Na2H5B (space group Pc) / r2SCAN meta-GGA / energy of formation -0.33 eV/atom
Pb6Cs5O9 (space group C2/m) / r2SCAN meta-GGA / volume 28.8 Å³/atom